DFT results

According to r2SCAN+U, NaLa2CoO6 in P21/c has a number of electrons in occupied 2p states per O atom of 4.8 and an occupied O 2p band centre relative to the VBM of -1.82 eV.
At the r2SCAN+rVV10 level, Rb$_{3}$Tl$_{3}$HgCl$_{8}$ in R$\bar{3}$m, no. 166 shows a number of electrons in occupied 4p states per Rb atom of 6.0, an occupied Rb 4p band centre relative to the VBM of -9.09 eV, a number of electrons in occupied 6s states per Tl atom of 1.9, an occupied Tl 6s band centre relative to the VBM of -2.85 eV, a number of electrons in occupied 6p states per Tl atom of 0.7 and a number of electrons in occupied 5d states per Hg atom of 10.
According to r2SCAN, Ta3NbGa2C2 in P3m1 has a number of electrons in occupied 5d states per Ta atom of 3.9, a barycentre of the filled part of the Ta 5d band referenced to the Fermi energy of -3.68 eV, a number of electrons in occupied 4d states per Nb atom of 4.1, a barycentre of the filled part of the Nb 4d band referenced to the Fermi energy of -3.39 eV, a number of electrons in occupied 4s states per Ga atom of 1.1 and a barycentre of the filled part of the Ga 4s band referenced to the Fermi energy of -6.83 eV.
According to r2SCAN, YRh2Ge in P63/mmc has a number of electrons in occupied 4d states per Y atom of 2.0, a barycentre of the filled part of the Y 4d band referenced to the Fermi energy of -2.47 eV, a number of electrons in occupied 4d states per Rh atom of 8.4, a barycentre of the filled part of the Rh 4d band referenced to the Fermi energy of -2.64 eV, a number of electrons in occupied 4s states per Ge atom of 1.3 and a barycentre of the filled part of the Ge 4s band referenced to the Fermi energy of -9.57 eV.
At the r2SCAN+U level, Bi$_{17}$W$_{3}$O$_{34}$ in P1, no. 1 shows a number of electrons in occupied 2p states per O atom of 5.0 and an occupied O 2p band centre relative to the VBM of -4.18 eV.
According to r2SCAN, TaVNiPt in Pmmm, no. 47 has a number of electrons in occupied 5d states per Pt atom of 8.8 and a barycentre of the filled part of the Pt 5d band referenced to the Fermi energy of -4.58 eV.
According to r2SCAN+rVV10, LaIn$_{2}$SnTe$_{4}$ in P2/m, no. 10 has a number of electrons in occupied 5s states per Sn atom of 1.9, a barycentre of the filled part of the Sn 5s band referenced to the Fermi energy of -6.12 eV, a number of electrons in occupied 5p states per Sn atom of 1.9, a number of electrons in occupied 5s states per Te atom of 1.7, a barycentre of the filled part of the Te 5s band referenced to the Fermi energy of -11.12 eV and a number of electrons in occupied 5p states per Te atom of 4.3.
According to r2SCAN+U, CuGaCrO$_{4}$ in P4$_{1}$22, no. 91 has a number of electrons in occupied 3d states per Cu atom of 9.2, an occupied Cu 3d band centre relative to the VBM of -3.73 eV, a number of electrons in occupied 4s states per Ga atom of 0.5, an occupied Ga 4s band centre relative to the VBM of -6.33 eV, a number of electrons in occupied 4p states per Ga atom of 0.7 and an occupied Ga 4p band centre relative to the VBM of -4.70 eV.
According to r2SCAN, Ti$_{4}$GaC$_{3}$ MAX phase has a number of electrons in occupied 2p states per C atom of 3.4 and a barycentre of the filled part of the C 2p band referenced to the Fermi energy of -3.29 eV.
According to r2SCAN, Hf2Pt2GaSb in I-42d has a number of electrons in occupied 4p states per Ga atom of 2.5, an occupied Ga 4p band centre relative to the VBM of -2.42 eV, a number of electrons in occupied 5s states per Sb atom of 1.5, an occupied Sb 5s band centre relative to the VBM of -10.28 eV, a number of electrons in occupied 5p states per Sb atom of 3.6 and an occupied Sb 5p band centre relative to the VBM of -3.83 eV.
At the r2SCAN level, CsAlSiO4 in Pna21 shows a number of electrons in occupied 5p states per Cs atom of 5.9, an occupied Cs 5p band centre relative to the VBM of -6.29 eV, a number of electrons in occupied 3p states per Al atom of 0.8, an occupied Al 3p band centre relative to the VBM of -3.73 eV, a number of electrons in occupied 3p states per Si atom of 0.9 and an occupied Si 3p band centre relative to the VBM of -3.94 eV.
At the r2SCAN+rVV10 level, CsTb$_{2}$Ag$_{3}$Te$_{5}$ in Cmcm, no. 63 shows a number of electrons in occupied 5p states per Cs atom of 6.0, an occupied Cs 5p band centre relative to the VBM of -8.77 eV, a number of electrons in occupied 4d states per Ag atom of 9.9, an occupied Ag 4d band centre relative to the VBM of -4.37 eV, a number of electrons in occupied 5d states per Tb atom of 2.0 and a number of electrons in occupied 5s states per Te atom of 1.8.
According to r2SCAN, BaLa$_{2}$GeN$_{4}$ in Cmcm, no. 63 has a number of electrons in occupied 5p states per Ba atom of 5.9, an occupied Ba 5p band centre relative to the VBM of -12.56 eV, a number of electrons in occupied 5d states per La atom of 1.5, an occupied La 5d band centre relative to the VBM of -1.99 eV, a number of electrons in occupied 4f states per La atom of 0.2 and an occupied La 4f band centre relative to the VBM of -1.16 eV.
According to r2SCAN+rVV10, C8H8BrNO in P-1 has a number of electrons in occupied 2p states per N atom of 3.2, an occupied N 2p band centre relative to the VBM of -4.21 eV, a number of electrons in occupied 4p states per Br atom of 5.0 and an occupied Br 4p band centre relative to the VBM of -2.41 eV.
According to r2SCAN+rVV10, C$_{14}$H$_{16}$CdI$_{2}$N$_{4}$O$_{2}$ in C2/c, no. 15 has a number of electrons in occupied 2p states per C atom of 2.7, an occupied C 2p band centre relative to the VBM of -4.81 eV, a number of electrons in occupied 2p states per O atom of 4.6, an occupied O 2p band centre relative to the VBM of -2.74 eV, a number of electrons in occupied 5p states per I atom of 5.6 and an occupied I 5p band centre relative to the VBM of -0.42 eV.
According to r2SCAN+U, CsMnGaF6 in Imma has a number of electrons in occupied 4p states per Ga atom of 0.6, an occupied Ga 4p band centre relative to the VBM of -6.20 eV, a number of electrons in occupied 2p states per F atom of 5.7 and an occupied F 2p band centre relative to the VBM of -4.53 eV.